ZrO2 (Pca2₁), stress-free, uniform polarization reversal with oxygen crossing the cation planes, through Pbcm | r2SCAN+rVV10 | mean anion displacement relative to the cations: 0.695 angstrom | path-averaged effective charge of an anion: -2.02 e
Gd/Nb co-substituted Pca2₁ ZrO2 (Gd on 6.25% of cation sites, Nb on 6.25% of cation sites), zero pressure, single Zr28Gd2Nb2O64 SQS realization, uniform (no nucleation or domain walls) switching via Pbcm with through-plane O displacement past the cations | r2SCAN+rVV10 | mean anion displacement relative to the cations: 0.702 angstrom | path-averaged effective charge of an anion: -2.02 e
Zn-doped polar orthorhombic ZrO2 (Pca2₁) with Zn on 3.12% of cation sites and charge-compensating vacancies on 1.56% of O sites, no applied stress, one quasirandom Zr31ZnO63 supercell, single-domain homogeneous reversal by way of the T phase (P4_2/nmc) | r2SCAN+rVV10 | mean anion displacement relative to the cations: 0.535 angstrom | path-averaged effective charge of an anion: -1.97 e
Pca2_1 HfO2:V with 12.5% V and 3.12% charge-compensating vacancies, both on the cation sublattice, zero pressure, single Hf27V4O64 SQS realization, uniform (no nucleation or domain walls) switching via Pbcm with through-plane O displacement past the cations | r2SCAN+rVV10 | mean anion displacement relative to the cations: 0.810 angstrom | path-averaged effective charge of an anion: -2.06 e
Gd-doped polar orthorhombic ZrO2 (Pca2₁) with Gd on 6.25% of cation sites and charge-compensating vacancies on 1.56% of O sites, (001) film with εxx = εyy = -3% in the film plane, one Zr30Gd2O63 SQS supercell, homogeneous reversal, former spacer layers carrying the polarization afterwards and former polar layers acting as spacers | r2SCAN+rVV10 | mean anion displacement relative to the cations: 0.544 angstrom | path-averaged effective charge of an anion: -2.10 e
polar orthorhombic (Pca21) Hf0.5Zr0.5O2 with Y on 3.12% of the cation sites and Ta on 3.12% of the cation sites, stress-free, one quasi-random Hf15Zr15YTaO64 cell, uniform polarization reversal with the polar and spacer layers swapping roles | r2SCAN+rVV10 | mean anion displacement relative to the cations: 0.571 angstrom | path-averaged effective charge of an anion: -1.96 e
Bi-doped polar orthorhombic Hf0.5Zr0.5O2 (Pca2₁) with Bi on 12.5% of cation sites and charge-compensating vacancies on 3.12% of O sites, zero pressure, single Hf14Zr14Bi4O62 SQS realization, uniform (no nucleation or domain walls) switching via Pbcm with through-plane O displacement past the cations | r2SCAN+rVV10 | mean anion displacement relative to the cations: 0.760 angstrom | path-averaged effective charge of an anion: -2.08 e
polar orthorhombic (Pca21) ZrO2 with Ge on 6.25% of the cation sites, no applied stress, one quasirandom Zr30Ge2O64 supercell, single-domain homogeneous reversal by way of the T phase (P4_2/nmc) | r2SCAN+rVV10 | mean anion displacement relative to the cations: 0.474 angstrom | path-averaged effective charge of an anion: -1.94 e